| Formula | Space group | Method | Result |
|---|---|---|---|
| Ir2GaAl3 | Pmc2_1, No. 26 | r2SCAN meta-GGA | bare plasma frequency ωpl 4.63 eV; Fermi-surface rms average of vF 7.34 ×10⁵ m/s; electrical resistivity times electron MFP 17.6 ×10⁻¹⁶ Ω m²; smallest intraband plasma frequency 3.21 eV; plasma frequency along the direction where it is highest 6.60 eV; resistivity–mean free path product along the best axis 9.24 ×10⁻¹⁶ Ω m² |
| Zr6AgIn | Pm-3, No. 200 | r2SCAN meta-GGA | bare plasma frequency ωpl 3.23 eV; Fermi-surface rms average of vF 3.03 ×10⁵ m/s; electrical resistivity times electron MFP 15.7 ×10⁻¹⁶ Ω m² |
| Ca3Rh2In2 | Pbcm, No. 57 | r2SCAN meta-GGA | bare plasma frequency ωpl 2.03 eV; Fermi-surface rms average of vF 2.69 ×10⁵ m/s; electrical resistivity times electron MFP 35.1 ×10⁻¹⁶ Ω m²; smallest intraband plasma frequency 1.71 eV; plasma frequency along the direction where it is highest 2.18 eV; resistivity–mean free path product along the best axis 29.6 ×10⁻¹⁶ Ω m² |
| LaPt2Zn9 | I4_1/amd, No. 141 | r2SCAN meta-GGA | bare plasma frequency ωpl 3.02 eV; Fermi-surface rms average of vF 3.55 ×10⁵ m/s; electrical resistivity times electron MFP 21.7 ×10⁻¹⁶ Ω m²; smallest intraband plasma frequency 2.95 eV; plasma frequency along the direction where it is highest 3.06 eV; resistivity–mean free path product along the best axis 20.8 ×10⁻¹⁶ Ω m² |
| Fe2Ni | C2/m | r2SCAN meta-GGA | bare plasma frequency ωpl 6.23 eV; Fermi-surface rms average of vF 5.41 ×10⁵ m/s; electrical resistivity times electron MFP 9.37 ×10⁻¹⁶ Ω m²; smallest intraband plasma frequency 6.07 eV; plasma frequency along the direction where it is highest 6.42 eV; resistivity–mean free path product along the best axis 8.60 ×10⁻¹⁶ Ω m² |
| Ta2Nb4Mo | P-1 | r2SCAN meta-GGA | bare plasma frequency ωpl 6.59 eV; Fermi-surface rms average of vF 5.03 ×10⁵ m/s; electrical resistivity times electron MFP 6.37 ×10⁻¹⁶ Ω m²; smallest intraband plasma frequency 6.40 eV; plasma frequency along the direction where it is highest 6.75 eV; resistivity–mean free path product along the best axis 6.05 ×10⁻¹⁶ Ω m² |
| Ba5RhAu2 | Pbam, No. 55 | r2SCAN meta-GGA | bare plasma frequency ωpl 2.23 eV; Fermi-surface rms average of vF 3.09 ×10⁵ m/s; electrical resistivity times electron MFP 32.5 ×10⁻¹⁶ Ω m²; smallest intraband plasma frequency 1.89 eV; plasma frequency along the direction where it is highest 2.43 eV; resistivity–mean free path product along the best axis 28.4 ×10⁻¹⁶ Ω m² |
| Y2MgIn | P4/mmm | r2SCAN meta-GGA | bare plasma frequency ωpl 3.15 eV; Fermi-surface rms average of vF 3.81 ×10⁵ m/s; electrical resistivity times electron MFP 20.8 ×10⁻¹⁶ Ω m²; smallest intraband plasma frequency 2.49 eV; plasma frequency along the direction where it is highest 3.44 eV; resistivity–mean free path product along the best axis 17.8 ×10⁻¹⁶ Ω m² |
| SrZn2Al6 | P4/mmm | r2SCAN meta-GGA | bare plasma frequency ωpl 6.60 eV; Fermi-surface rms average of vF 8.64 ×10⁵ m/s; electrical resistivity times electron MFP 10.6 ×10⁻¹⁶ Ω m²; smallest intraband plasma frequency 4.37 eV; plasma frequency along the direction where it is highest 7.47 eV; resistivity–mean free path product along the best axis 8.42 ×10⁻¹⁶ Ω m² |
| Sc4SbTe3 | I4/mmm, No. 139 | r2SCAN+rVV10 | bare plasma frequency ωpl 4.08 eV; Fermi-surface rms average of vF 5.32 ×10⁵ m/s; electrical resistivity times electron MFP 16.5 ×10⁻¹⁶ Ω m²; smallest intraband plasma frequency 2.72 eV; plasma frequency along the direction where it is highest 4.61 eV; resistivity–mean free path product along the best axis 13.3 ×10⁻¹⁶ Ω m² |
| Sc2Cu2Bi | P4/mbm, No. 127 | r2SCAN meta-GGA | bare plasma frequency ωpl 3.09 eV; Fermi-surface rms average of vF 4.90 ×10⁵ m/s; electrical resistivity times electron MFP 26.2 ×10⁻¹⁶ Ω m²; smallest intraband plasma frequency 2.47 eV; plasma frequency along the direction where it is highest 4.06 eV; resistivity–mean free path product along the best axis 14.0 ×10⁻¹⁶ Ω m² |
| CaMgAu2Ga2 | P-3m1, No. 164 | r2SCAN meta-GGA | bare plasma frequency ωpl 6.14 eV; Fermi-surface rms average of vF 9.32 ×10⁵ m/s; electrical resistivity times electron MFP 12.8 ×10⁻¹⁶ Ω m²; smallest intraband plasma frequency 3.84 eV; plasma frequency along the direction where it is highest 7.02 eV; resistivity–mean free path product along the best axis 10.1 ×10⁻¹⁶ Ω m² |
| Ti3ON3 | I-43m, No. 217 | r2SCAN meta-GGA | bare plasma frequency ωpl 2.07 eV; Fermi-surface rms average of vF 2.96 ×10⁵ m/s; electrical resistivity times electron MFP 35.7 ×10⁻¹⁶ Ω m² |
| Cu5Si | Amm2, No. 38 | r2SCAN meta-GGA | bare plasma frequency ωpl 6.53 eV; Fermi-surface rms average of vF 8.70 ×10⁵ m/s; electrical resistivity times electron MFP 10.6 ×10⁻¹⁶ Ω m²; smallest intraband plasma frequency 6.13 eV; plasma frequency along the direction where it is highest 7.19 eV; resistivity–mean free path product along the best axis 9.02 ×10⁻¹⁶ Ω m² |
| Ba2NiZn3Ge4 | P-4m2, No. 115 | r2SCAN meta-GGA | bare plasma frequency ωpl 4.15 eV; Fermi-surface rms average of vF 5.96 ×10⁵ m/s; electrical resistivity times electron MFP 18.7 ×10⁻¹⁶ Ω m²; smallest intraband plasma frequency 2.61 eV; plasma frequency along the direction where it is highest 4.74 eV; resistivity–mean free path product along the best axis 14.5 ×10⁻¹⁶ Ω m² |
| Mg6ZnIn12 | R-3, No. 148 | r2SCAN meta-GGA | bare plasma frequency ωpl 5.88 eV; Fermi-surface rms average of vF 8.51 ×10⁵ m/s; electrical resistivity times electron MFP 12.9 ×10⁻¹⁶ Ω m²; smallest intraband plasma frequency 5.79 eV; plasma frequency along the direction where it is highest 6.06 eV; resistivity–mean free path product along the best axis 12.5 ×10⁻¹⁶ Ω m² |